Simulation summary

* hexagonal wurtzite-phase CdS, space group P6₃mc (No. 186), with Br on 6.25% of the S sites (1.2×10^21 cm^-3), periodic array of neutral dopants, at the undoped r2SCAN+rVV10 lattice, no spin-orbit coupling: HSE06 on r²SCAN geometries (remark: not checked against measurements) Fermi level relative to the conduction band minimum of the undoped host at the same electron concentration with a jellium background 1.424 eV
* SiO2(101) (α-cristobalite, single SiOH: 4.9 nm⁻²), C atom (in C10H26MoN3O; bonded to N and 3 C; one of 2 alike) of the adsorbed product of the step O-Mo(NtBu)2(NMe2)* + H2O → O-Mo(NtBu)(NHtBu)(NMe2)(OH)* (earlier: Mo(NtBu)2(NMe2)2 binds at O-H and loses NMe2 as HNMe2), coverage 0.61 per nm²: PBEsol ΔSCF on r²SCAN+rVV10 geometries (remark: not checked against measurements; the product may have lower forms) core-level C 1s binding-energy shift (relative to C bonded to N and 3 C in gaseous Mo(NtBu)2(NMe2)2) 0.65 eV
* corundum-type Ga2O3, vanadium at the Ga position: DD-RSH-CAM (remark: less sure for a partly filled d or f shell; the host's gap may be too wide; this method missed its lab check) charge-state transition level (2+/+) referenced to the VBM 1.97 eV, charge-state transition level (2+/+) under the CBM 3.92 eV, charge-state transition level (+/0) referenced to the VBM 2.95 eV, charge-state transition level (+/0) under the CBM 2.95 eV, charge-state transition level (0/−) referenced to the VBM 5.40 eV, charge-state transition level (0/−) under the CBM 0.50 eV
* alpha-Al2O3 [R-3c], H at the O position, charge -2, 1 unpaired electron, H relaxed off the site, like an interstitial beside a vacancy: HSE06 (partly with r²SCAN force constants) + T-matrix (remark: not checked against measurements; the defect's scattering is probably a little low; a charged defect's resonance can depend on the cell's size; leaves out scattering by the defect's spin or reorientation) lowest resonance frequency in phonon scattering from the phase shifts, including broad resonances 4.1 THz
* elementary step CH2CH* + O* → C2H2* + OH* on Rh(100): rev-vdW-DF2 (remark: this method missed its lab check; a lower path, on which other bonds change too, may exist) activation energy Ea (reference: reactants adsorbed separately) 1.19 eV
* Cl loss from SiCl2F* to give SiClF* and Cl* on the Si-terminated (210) facet of HfSi (axis convention b < c < a): RPBE//rev-vdW-DF2 (remark: not checked against measurements) reaction energy for separately adsorbed reactants and products -0.20 eV
* a free-standing (0001) film of 6 cation layers cut from wurtzite (P63mc) ZnO, 2×2 cell, with 1 × (OH⁻ added on the positive face and H⁺ added on the negative face) per 36 Å² cell: r²SCAN+rVV10 (remark: not checked against measurements) vertical distance from cation layer 1 to cation layer 2, counted from the surface with positive bound charge 2.520 Å, vertical distance from cation layer 2 to cation layer 3, counted from the surface with positive bound charge 2.543 Å, vertical distance from cation layer 3 to cation layer 4, counted from the surface with positive bound charge 2.551 Å, vertical distance from cation layer 4 to cation layer 5, counted from the surface with positive bound charge 2.550 Å, vertical distance from cation layer 5 to cation layer 6, counted from the surface with positive bound charge 2.559 Å
* MeCp-precovered Ru(0001) (1.9 ligands/nm²) with adsorbed N2O, 1.59 nm² cell: optB88-vdW//rev-vdW-DF2 (remark: the same calculation in rev-vdW-DF2 missed its lab check on clean surfaces) adsorption energy E_ads (negative = bound) -1.40 eV
* amorphous Ga-Zn mixed oxide with a molar Ga-to-Zn ratio of 1:2, O atom (neighbours Ga at 1.87 Å (which has 4 O), Zn at 1.90 Å (4 O), Zn at 2.03 Å (4 O); 3.64 Å from the defect) at an O vacancy (charge 0; the missing O was bonded to 1 Ga and 2 Zn; nearest metals Zn at 1.3 Å, Ga at 1.6 Å, Zn at 2.2 Å, Zn at 3.4 Å and Ga at 3.4 Å), 1 eV broadening, energy scale calibrated to ZnO's measured peak: r²SCAN with a full core hole (remark: not checked against measurements; a learned potential made the glass) O K-edge XAS peak cross-section (1st of 3 peaks) 1.09 Mb, oxygen K-edge photoabsorption cross section at peak 2 of 3 0.91 Mb, O K-edge absorption cross section at the 3rd of 3 peaks 0.44 Mb
* diamond-cubic Ge, As-vacancy pair (As_Ge–v_Ge), at the measured lattice, charge -2, spin 1/2, about Cs symmetry, nucleus: Ge with 4 Ge at 2.45 to 2.49 Å, 4.32 Å from the atom with the most spin, mean of 2 alike: PBEsol on HSE06 geometries (remark: probably depends on the cell's size; sensitive to the k-mesh) N↑ − N↓ in the atom's Voronoi cell 0.030 electrons
* o-HfO2 [Pca2_1], Lu at the Hf position, charge +1, spin 1, about C1 symmetry, nucleus: O with 2 Hf at 2.02 to 2.13 Å and 1 Lu at 2.39 Å, 2.96 Å from the atom with the most spin: HSE (remark: a lower, rearranged state exists; the electron may be partly the host's own) Fermi contact hyperfine coupling a_iso of ¹⁷O -21.1 MHz, anisotropic part b of the ¹⁷O hyperfine interaction (A∥ = a_iso + 2b) -31.6 MHz, nuclear quadrupole coupling constant of ¹⁷O -6.64 MHz, EFG asymmetry parameter η 0.42, N↑ − N↓ in the atom's Voronoi cell 0.397 electrons, s-orbital spin population in the atom's PAW sphere 0.008 electrons
* rutile SnO2 [P4_2/mnm], Au at the Sn position, charge -1, spin 1, about D2h symmetry, nucleus: Au with 6 O at 2.13 to 2.16 Å, part of the defect and with the most spin: PBEsol on HSE06 geometries (remark: transition-metal guests' couplings missed their lab check; the ground state is unsure; the orbital term is left out, and may be large) isotropic part of the ¹⁹⁷Au hyperfine tensor -87.6 MHz, ¹⁹⁷Au hyperfine anisotropy parameter (A∥ − a_iso)/2 -1.55 MHz
* a-SiO2 between two Mo(110) contacts (1.8 extra O/nm²), O atom (bonded to 1 B at 1.39 Å, 1 Si at 1.64 Å and 1 Mo at 2.38 Å; bonded to the added B; 2.3 Å into the amorphous SiO2 from the electrode's outer plane) at interstitial B (1.7 Å into the amorphous SiO2 from the electrode's outer plane) in a stack: LAK ΔSCF on r²SCAN geometries (remark: atoms' shifts narrowly missed their lab check; one small model of the interface; the stack has a lower, rebuilt form; includes a wider rearrangement of the stack; the shift's zero is unsure by a few tenths of an eV) O 1s core-level shift relative to the mean binding energy 3 to 5.5 Å from the metal in defect-free amorphous SiO2 0.02 eV
* wurtzite GaN with 33.3% Lu on the cation sublattice, (0001) film at +2% biaxial strain, one quasi-random Ga32Lu16N48 cell: r²SCAN+rVV10 mass density 7.546 g/cc, effective polar phonon frequency (⊥ c) 486 cm^-1, effective polar phonon frequency along the c axis 405 cm^-1
* CO on H-terminated GaN(0001) with 0.75 ML H relative to the top-layer Ga atoms, coverage 0.95 per nm², intact: rev-vdW-DF2//r²SCAN+rVV10 (remark: not checked against measurements; the slab has an unscreened polarization field) adsorption energy (negative if bound) -0.68 eV
* a 5-atom Mn cluster on Mo(110), lowest form found, unreacted with the surface: RPBE (remark: the same calculation in r2SCAN+rVV10 missed its lab check) Eb = [n E_adatom/slab − E_cluster/slab − (n − 1) E_slab]/n 0.27 eV, dissociation energy for loss of one atom as an isolated adatom 0.39 eV, cluster binding energy per atom with respect to atoms in vacuum (> 0 if bound) 3.12 eV, binding energy relative to separate adsorbed clusters of 3 and 2 atoms (positive if bound) 0.58 eV
* gas-phase ligand exchange MoH2Cp2 + SiCl4 = MoHClCp2 + SiHCl3: ωB97X-D3(BJ) distance between the newly bonded Si and H atoms in the second product 1.47 Å, Si–H Mayer bond order in the second product (new bond) 0.94, Hirshfeld charge on Si in the second product 0.35 e
* gas-phase ion-pair formation e⁻ + PMe2(NEtMe) → PMe2⁻ + NEtMe⁺ (rearranged) + e⁻: PBE0-D3(BJ)//ωB97X-D3(BJ) (remark: not checked against measurements) reaction threshold energy from thermochemistry at 0 K 7.58 eV
* β-Si3N4(0001) with 6.0 NH2 and 6.0 NH per nm², band of the Si-N stretch of NH2 bonded to Si (one mode per cell) at the reacting site after the step N-H* + SiMe3Cl → N-SiMe2Cl* + CH4, 1.5 nm² cell: HSE06-D3(BJ) (remark: not checked against measurements; the product may have lower forms) out-of-plane IR intensity per cell 18 km/mol
* glassy Si2N2O, reaction Si-O + CH3OH → Si-OCH3 + H-O of one molecule with one Si-O bond, at one 1.63 Å bond picked for a low transition state, with the attacked Si bonded to 3 O and 1 N, and the leaving O to 2 Si at an angle of 122° to the bond: rev-vdW-DF2 on r²SCAN+rVV10 geometries (remark: the same calculation in r2SCAN+rVV10 missed its lab check on reaction energies; a learned potential made the glass; the attacked bond doesn't fully break) energy change on reaction, starting from the free gas and the gas-free glass (negative when favoured) -0.36 eV
* reaction Al(CH3CH(CH2)CH3)2(dmap)* → Al(CH3CH(CH2)CH3)2* + dmap* on Al-terminated NiAl(100), dmap: 1-dimethylamino-2-propoxide: rev-vdW-DF2 (remark: this method puts whole depositions too far uphill) reaction energy for separately adsorbed reactants and products -0.09 eV
* O interstitial close to the Si(001)/HfO2 interface, 0.7 Å into the Si from interface 1, the upper (001) face of Si against HfO2, bonded to 2 Si at charge 0, bonded to 1 Hf + 2 Si at charge -2, Fermi level at the VBM of Si, against O2 molecules: HISS (remark: one site in one model; not converged with the cell's size; not checked against measurements) E_form(q = -1) -1.44 eV
* Li adatom on freestanding pristine 1H-WSe2 monolayer, biaxially stretched by 6%, where it lands: r²SCAN+rVV10 Bader charge of Li 0.90 e, shortest Li–Se interatomic distance 2.52 Å, shortest Li–W interatomic distance 3.02 Å
* sandwich of non-crystalline HfO2 between TaN(001) slabs (oxygen content raised by 4.8 atoms per nm²), Hf atom (bonded to 6 O at 1.98 to 2.28 Å; bonded to the added O; 3.0 Å into the amorphous HfO2 from the electrode's outer plane) at interstitial O (1.9 Å into the amorphous HfO2 from the electrode's outer plane) in a stack: PBEsol ΔSCF on r²SCAN geometries (remark: atoms' shifts narrowly missed their lab check; one small model of the interface; the stack has a lower, rebuilt form; includes a wider rearrangement of the stack; a final state screened by an electron from the metal, up to 1 eV under the poorly screened one; the oxide's binding energies are probably too high) Hf 4f chemical shift with respect to HfF4 vapour (solid's binding energy from the Fermi level, vapour's from the vacuum level) -8.20 eV
* surface-fluorinated rutile GeO2(110) with F in terminal (5.6 nm⁻²) and bridging (5.6 nm⁻²) sites, plus 2 F in place of each of 0.9 O atoms per nm², reaction O(surface) + 2 HF(g) → 2 F(surface) + H2O(g), 1.07 nm² cell: rev-vdW-DF2//r²SCAN+rVV10 (remark: not checked against measurements; a rebuilt layer, which a real surface needn't reach; sensitive to the slab's thickness) coverage-averaged reaction energy, 0 → this coverage 0.09 eV
* amorphous In-Ga mixed oxide with a molar In-to-Ga ratio of 2:1, O atom (bonded to 3 In at 2.04 to 2.05 Å), defect-free, quenched sample 7: LAK on r²SCAN geometries (remark: such values missed their lab check; a learned potential made the glass) ¹⁷O C_Q 4.88 MHz
* adsorbed F on the (0001) surface of ferromagnetic Co, 2.1 F atoms/nm², most stable site: RPBE on rescaled rev-vdW-DF2 geometries (remark: the same calculation in rev-vdW-DF2 missed its lab check on pure metals) adsorption energy of F referenced to gaseous HF minus ½ H2, negative if exothermic -0.34 eV
* amorphous Ga-Zn mixed oxide with a molar Ga-to-Zn ratio of 1:5, Zn atom (bonded to 4 O; 3.17 Å from the defect) at an O vacancy holding one H (charge -1; as H on metal; the missing O was bonded to 2 Ga and 1 Zn; nearest metals Ga at 1.4 Å, Ga at 1.6 Å, Zn at 1.7 Å, Zn at 3.2 Å and Zn at 3.3 Å): r²SCAN (remark: such values missed their lab check; a learned potential made the glass; it may ionize in a larger cell; metals trap two of the electrons, and in HSE06 such forms are almost never as stable as charge +1) ⁶⁷Zn quadrupolar coupling constant C_Q 15.9 MHz, EFG asymmetry parameter η 0.61
* NbAl3 [I4/mmm], dissolved Sb, rich limits set by the pure elements or spontaneous vacancies, ignoring other compounds: optB86b-vdW on r²SCAN geometries (remark: the same calculation in r2SCAN missed its lab check) Nb-rich equilibrium activation enthalpy of diffusion via V_Al, with its most stable site as the zero of energy 1.89 eV, Q (V_Al mechanism, equilibrium, Al-rich, from the most stable site) 2.45 eV
* amorphous phase of In-Ga-Zn-O with 1:4:1 cation stoichiometry, O atom (bonded to 1 In and 3 Ga; 2.92 Å from the defect) at an O vacancy holding two H (charge +2; as one H on metal and a hydroxyl; the missing O was bonded to 1 In, 1 Ga and 1 Zn; nearest metals Ga at 2.0 Å, In at 2.2 Å, Zn at 2.2 Å, Ga at 3.2 Å and Ga at 3.8 Å): r²SCAN (remark: such values missed their lab check; a learned potential made the glass) ¹⁷O C_Q 2.33 MHz, EFG asymmetry parameter η 0.28
* Ir self-diffusion along the coincidence interface of Ir(111) with bcc Ta(110), matched at 6:5 surface cells, rotated by 19.5°, Ta strained by 0.8% and -1.3%: RPBE (remark: the same calculation in r2SCAN missed its lab check; an idealized interface; metastable, as the host can rebuild around the defect; the defect probably lies lower away from the interface; may depend on the cell's width) migration energy of the Ir self-interstitial atom (SIA) in the [-101] direction 3.75 eV, migration energy of the Ir self-interstitial atom (SIA) in the [1-21] direction 3.75 eV
* otherwise clean AlAs(110) surface, reaction AsH3(g) + CH3* → AsH2* + CH4(g) (exchange with a surface group; the molecule's H atom bonds to the surface group's C atom, and the rest of the molecule stays on the surface) at a surface Al atom, a neighbouring As bears H, 1.36 nm² cell: r²SCAN+rVV10 ΔZPE‡ (transition state minus adsorbed state) -0.06 eV